Computed values

According to rev-vdW-DF2, the band of the O-C stretch of CH3 bonded to O (the 2nd highest in wavenumber of 3 such; one mode per cell) at the reacting site before the step O-Hf(OMe)3* + H2S → O-Hf(OMe)2(SH)* + MeOH (earlier: Hf(OMe)4 monomer binds at O-H and loses OMe as MeOH) on (101) surface of α-cristobalite SiO$_2$ with 4.9 Q³ silanols/nm² (1.6 nm² cell) (remark: such values missed their lab check in r2SCAN+rVV10) has a harmonic wavenumber of 1075 cm-1.